crystal  symmetry  system  functional  remark  mean electron effective mass [m_e]
tetragonal AgBiBr5Cs2I  I4mm  pressure: 6 GPa  DFT (PBEsol)  -  0.26
Sc2O3  P-3m1  -  DFT (r2SCAN)  -  0.93
rhombohedral lanthanum lutetium oxide  R-3c  -  DFT (PBE)  doubtful  6.02
alpha-zinc aluminum sulfide  -  uniaxial strain ∥ [110]: +1.6%, transverse dimensions constant  PBE+rVV10L  -  0.31
rhombohedral Bi2O6PbTi  R32  pressure: 6 GPa  DFT (PBE)  -  3.21
rhombohedral ordered PbZr0.5Ti0.5O3  R3m  +0.5% equibiaxial strain in (0001)  mBJ  -  1.95
trigonal lanthanum scandium oxide  P3m1  -  DFT (PBEsol)  -  1.01
Ba2ScNbO6  Pmm2  +2.4% biaxial strain in the (010) plane  DFT (PBE)  doubtful  1.10
rhombohedral GaIn2O6Sc  R3  -  WC  -  0.29
rhombohedral ordered ZnS0.2Te0.8  R3m  -  DFT (PBEsol)  -  0.11
rhombohedral InO4ScZn  R3m  -  PBE+U  -  0.28
W2S3Se  Cm  at 1 GPa  GFN1-xTB (tight binding)  doubtful  0.68